Computed values

Task: estimate the r²SCAN result for AcIn(PO4)2 (space group P-3, no. 147).
Answer: average atomic basin volume of indium from Bader analysis 11.5 Å^3, average atomic basin volume of actinium from Bader analysis 21.2 Å^3, average atomic basin volume of phosphorus from Bader analysis 2.8 Å^3 and average atomic basin volume of oxygen from Bader analysis 15.3 Å^3